## Ga4Al2O9 (C2/m, monoclinic), (100) surface plane
DFT (r2SCAN) results
ionization energy: 7.16 eV

## SrIrTlH6 (F-43m, cubic), (110) surface plane
DFT (r2SCAN) results
ionization energy: 4.32 eV

## SrB2C2 (I4/mcm), (102) surface
DFT (r2SCAN) results
ionization energy: 3.67 eV

## Cs2UO4 (Pbam, orthorhombic), (110) surface plane
r²SCAN+rVV10 results
ionization energy: 3.33 eV

## Ta3O6N (Pa-3, cubic), (100) surface plane
DFT (r2SCAN) results
ionization energy: 8.34 eV

## Na2LuBiTe4 (P2/m, monoclinic), (111) surface plane
r²SCAN+rVV10 results
ionization energy: 5.04 eV

## Cs2(N3)I (I4/mmm), (100) surface
r²SCAN+rVV10 results
ionization energy: 4.94 eV

## GeSiB5 (C2, monoclinic), (100) surface plane
DFT-PBEsol results
ionization energy: 4.69 eV

## GaCrSiO5 (Pnma, orthorhombic), (010) surface plane
DFT (r2SCAN) results
ionization energy: 7.50 eV

## Ba5O4Te (Cmcm, orthorhombic), (113) surface plane
DFT (r2SCAN) results
ionization energy: 3.55 eV

## LiBiO3 (C2/m), (001) surface
DFT (r2SCAN) results
ionization energy: 7.29 eV

## TiSi2O6 (P4_32_12, tetragonal), (100) surface plane
DFT (r2SCAN) results
ionization energy: 7.35 eV

## Rb3CuSi4 (Pmmn, orthorhombic), (010) surface plane
DFT (r2SCAN) results
ionization energy: 1.03 eV

## Mg2Sn3Se8 (P2_13, cubic), (100) surface plane
r²SCAN+rVV10 results
ionization energy: 6.04 eV

## Cd2Al2O5 (Cc, monoclinic), (010) surface plane
DFT (r2SCAN) results
ionization energy: 6.28 eV

## Y2(SO4)3 (R-3c, rhombohedral), (01-12) surface plane
DFT (r2SCAN) results
ionization energy: 8.10 eV

## CsNb3O6 (P-62m, hexagonal), (0001) surface plane
r²SCAN+rVV10 results
ionization energy: 2.08 eV

## Tl8TiO6 (R-3, rhombohedral), (10-11) surface plane
r²SCAN+rVV10 results
ionization energy: 4.76 eV

## MgTeO3 (P6_322, hexagonal), (0001) surface plane
r²SCAN+rVV10 results
ionization energy: 5.45 eV

## CaFe2O4-type CaGa2O4, (100) surface plane
DFT (r2SCAN) results
ionization energy: 4.36 eV

## B2SO6 (C2/m, monoclinic), (001) surface plane
r²SCAN+rVV10 results
ionization energy: 8.69 eV

## MoO3 (Ama2, orthorhombic), (010) surface plane
DFT (r2SCAN) results
ionization energy: 8.52 eV
observed: MoO3 (Pnma): ionisation energy 9.5 eV

## melilite-type Ba2ZnGe2OS6, (201) surface plane
DFT (r2SCAN) results
ionization energy: 5.55 eV

## Cu3O4 (C2/m), (100) surface
r²SCAN+U+rVV10 results
ionization energy: 7.04 eV